Computed values

Formula  Case  Theory  Remark  Change in formation energy at a hydrostatic volume change of +1.5% (charge +1, Fermi level at the valence band top) [meV]  Change in formation energy at +1% strain under uniaxial stress along [100] in the most favourable orientation (charge +1, Fermi level at the valence band top) [meV]
anatase titanium(IV) oxide  (Al$_{\mathrm{Ti}}$–N$_{\mathrm{O}}$) defect complex, ground-state configuration in each charge state  HSE06  an unsure charge correction; the supercell may bias an open shell's anisotropy; not checked against measurements  -171  -73